Calculated properties

formula  symmetry  case  method  result
TiTe3  P21/m  -  DFT (r2SCAN)  density of states within about 0.4 eV of the Fermi energy 0.335 states/eV per atom
CoSn2  I4/mcm  -  HISS  density of states within about 0.4 eV of the Fermi energy 0.296 states/eV per atom
Al1 Ca3 Ga2 La3 Si3  No. 5  -  mBEEF  density of states within about 0.4 eV of the Fermi energy 0.468 states/eV per atom
ordered W<sub>1.5</sub>Mo<sub>1.5</sub>AlC<sub>2</sub>  No. 164  -  LDA+SOC  density of states within about 0.4 eV of the Fermi energy 0.683 states/eV per atom
niobium tin sulfide (NbSn<sub>3</sub>S<sub>8</sub>)  No. 164  pressurized to 1 GPa  HSE06+D3(BJ)  density of states within about 0.4 eV of the Fermi energy 0.254 states/eV per atom
Sc3N2  C2/m  -  BLYP  density of states within about 0.4 eV of the Fermi energy 0.387 states/eV per atom
Re3 S3 Se2 Te1  No. 8  -  optB88-vdW  density of states within about 0.4 eV of the Fermi energy 0.411 states/eV per atom
L10 VRh  -  -  MS-B86bl  density of states within about 0.4 eV of the Fermi energy 1.058 states/eV per atom
Cd2GeSn3Se6  C2/m  -  HISS  density of states within about 0.4 eV of the Fermi energy 0.089 states/eV per atom
Hf2Br5Cl  Amm2  -  rVV10  density of states within about 0.4 eV of the Fermi energy 0.553 states/eV per atom; VRH shear modulus G 11.40 GPa; Hill-averaged Young's modulus 28.57 GPa; maximum phonon frequency at Γ (simulation cell) 277.4 cm^-1; ν<sub>VRH</sub> 0.254
intermetallic Ba<sub>2</sub>Cd  No. 12  -  HISS  density of states within about 0.4 eV of the Fermi energy 0.879 states/eV per atom
intermetallic Mn<sub>2</sub>Pd<sub>3</sub>Cu  No. 123  -  BEEF-vdW  density of states within about 0.4 eV of the Fermi energy 0.392 states/eV per atom; largest local spin magnetic moment μ<sub>spin</sub> 3.958 μB
epsilon-HfH2  I4/mmm  -  hybrid DFT (HSE06)  density of states within about 0.4 eV of the Fermi energy 0.150 states/eV per atom
ordered PtS<sub>0.5</sub>Se<sub>1.25</sub>Te<sub>0.25</sub>  No. 156  +1.5% (0001) biaxial strain  HSE06+D3(BJ)  density of states within about 0.4 eV of the Fermi energy 0.205 states/eV per atom; E<sub>strained</sub> − E<sub>unstrained</sub> 5.630 meV/atom; mean in-plane normal stress in the tension-positive convention 3.241 GPa
aluminium diboride  No. 191  -  mBEEF  density of states within about 0.4 eV of the Fermi energy 0.121 states/eV per atom
tantalum molybdenum carbide (TaMo<sub>2</sub>C<sub>3</sub>)  No. 187  -  DFT (r2SCAN)  density of states within about 0.4 eV of the Fermi energy 0.383 states/eV per atom
BaCdCu2Zn  F222  -  DFT-LDA  density of states within about 0.4 eV of the Fermi energy 0.504 states/eV per atom
Ag6 Se6 Te1  No. 166  -  hybrid DFT (HSE06)  density of states within about 0.4 eV of the Fermi energy 0.327 states/eV per atom
Hf3 Se5 Te3 W1  No. 156  -  DFT-LDA  density of states within about 0.4 eV of the Fermi energy 0.329 states/eV per atom
intermetallic TiW<sub>3</sub>  No. 12  -  DFT (PBEsol)  density of states within about 0.4 eV of the Fermi energy 0.717 states/eV per atom
tin bismuth oxide (SnBi<sub>4</sub>O<sub>7</sub>)  No. 164  -  LDA (VWN)  density of states within about 0.4 eV of the Fermi energy 0.123 states/eV per atom
Ca3La3Rh3PdPt2  C2  -  r²SCAN+SOC  density of states within about 0.4 eV of the Fermi energy 0.353 states/eV per atom
Ge1 Nb1 Si3 W1  No. 123  -  DFT (PBEsol)  density of states within about 0.4 eV of the Fermi energy 0.254 states/eV per atom; VRH shear modulus G 161.6 GPa; Hill-averaged Young's modulus 381.0 GPa; elastic stiffness constant C<sub>11</sub> 330.4 GPa; elastic stiffness constant C<sub>12</sub> 142.2 GPa; elastic stiffness constant C<sub>13</sub> 99.96 GPa
palladium ruthenium silicide (PdRu<sub>7</sub>Si<sub>4</sub>)  No. 121  at the lattice parameters of PdPt<sub>7</sub>Si<sub>4</sub>  HSE12  density of states within about 0.4 eV of the Fermi energy 0.689 states/eV per atom